{"formula": "Sc4Pd3", "sg": "R-3m", "xc": "HSE06", "DOS near EF (about ±0.2 eV) [states/eV per atom]": 0.540, "G_Hill [GPa]": 37.07, "E_Hill [GPa]": 98.45, "elastic constant C11 [GPa]": 142.6, "elastic constant C12 [GPa]": 74.30, "elastic constant C13 [GPa]": 73.98}
{"formula": "InAl5As3Bi3", "sg": "P3m1", "xc": "MACE-MPA-0 (machine-learned potential)", "elastic constant C44 [GPa]": 17.44, "VRH Poisson's ratio": 0.330, "vL (polycrystal) [km/s]": 3.793, "aggregate shear-wave velocity VS [km/s]": 1.910, "Debye temperature ΘD from the average sound velocity [K]": 207.1}
{"formula": "Y2HfIr3", "sg": "P4/mmm", "xc": "MS0", "DOS near EF (about ±0.2 eV) [states/eV per atom]": 0.406}
{"formula": "Pt2Al3", "sg": "P-3m1", "case": "under +0.75% shear between [0001] and [1-100]", "xc": "TM", "DOS near EF (about ±0.2 eV) [states/eV per atom]": 0.174, "E_strained − E_unstrained [meV per atom]": 0.229, "shear stress τ [GPa]": 0.614}
{"formula": "CrCl6", "sg": "P-31m", "xc": "rev-vdW-DF2", "volume [A^3/atom]": 21.4}
{"formula": "HfTa4CN4", "sg": "R3m", "xc": "MACE-MPA-0 (machine-learned potential)", "remark": "without LO-TO splitting", "highest Γ-point phonon frequency [cm^-1]": 590}
{"formula": "Cu2GaBSe4", "sg": "Ama2", "xc": "PET-MAD-S 1.6 (machine-learned potential)", "formation energy from the elements [eV per atom]": -0.34}
{"formula": "hexagonal lanthanum oxysulphide", "sg": "P-3m1", "case": "-3% axial strain in the [1-100] direction", "xc": "HSE06", "theoretical Eg^dir [eV]": 4.287}
{"formula": "Ti3Se5", "sg": "C2/c", "xc": "MACE-MPA-0 (machine-learned potential)", "G_Hill [GPa]": 39.22, "E_Hill [GPa]": 93.91, "VRH Poisson's ratio": 0.197, "vL (polycrystal) [km/s]": 4.448, "aggregate shear-wave velocity VS [km/s]": 2.732, "Debye temperature ΘD from the average sound velocity [K]": 324.0}
{"formula": "MnFe", "sg": "P-3m1", "xc": "LDA", "DOS near EF (about ±0.2 eV) [states/eV per atom]": 1.107}
{"formula": "ZrVNbSb", "sg": "I4/mmm", "xc": "HSE06", "volume [A^3/atom]": 18.5}
{"formula": "Cr3Ni2", "sg": "P4/mmm", "xc": "PBEsol", "remark": "doubtful", "net magnetization [μB per atom]": 1.01}